Computed values

Crystal, Symmetry, Theory, Result
MnLu4S7, Cm, r2SCAN, electron effective mass 0.56 electron masses
Mg2MnO4, P4122, r2SCAN+U, electron density of states mass 5.0 m_e; effective density of conduction states at 300 K 2.8e+20 per cm³; distance to the next conduction band of its spin 0.00 eV; distance to the conduction bottom of the other spin 0.80 eV; hole mass 5.8 m_e; hole density of states mass 4.4 m_e
CrTbTeO6, P-31c, r2SCAN+U, field gradient Vzz (Cr) 0.90 ×10²¹ V/m²; field gradient's asymmetry (Cr) 0.02; quadrupole coupling size (Cr) 3.26 MHz; highest NQR line (Cr) 1.63 MHz; field gradient Vzz (Te) 3.05 ×10²¹ V/m²; field gradient's asymmetry (Te) 0.04
CaScSi2, Amm2, r2SCAN, "electrons per atom (filled shells, Sc 3d) 1.9; band centre from the Fermi level (filled shells, Sc 3d) -1.61 eV; electrons per atom (filled shells, Si 3p) 3.4; band centre from the Fermi level (filled shells, Si 3p) -2.99 eV"
C13H13N3O3, P-1, r2SCAN+rVV10, distance to the next valence band 0.28 eV
NiHf3P2, Pnma, r2SCAN, mean Bader charge (Hf) 1.38 e; mean Bader charge (Ni) -0.76 e; mean Bader charge (P) -1.68 e
In2Ir3S2, R-3m, r2SCAN, colour CIELAB (L*) 76; colour CIELAB (a*) -2; colour CIELAB (b*) 10; colour CIELAB (C*) 11
Ba6S5Cl, C2/m, r2SCAN+rVV10, volume 32 Å³ per atom
ZrOTe, P4/nmm, HSE06, computed band gap 1.3 eV
AuPdRb2O4, Amm2, HSE06, computed least direct gap 1.30 eV
C10H13O11Pr, P-1, r2SCAN+rVV10, elastic constant (C44) 8.0 GPa; elastic constant (C55) 16.8 GPa; elastic constant (C66) 11.5 GPa; elastic constant (C14) -1.0 GPa; elastic constant (C15) 0.8 GPa; elastic constant (C16) 2.7 GPa
CuAu-ordered Ga2AsP, P-4m2, r2SCAN, distance to the next valence band 0.00 eV